Simulation summary

PBE predicts that Cd5Se4Te [No. 119] has an average electron effective mass of 0.05 m_e.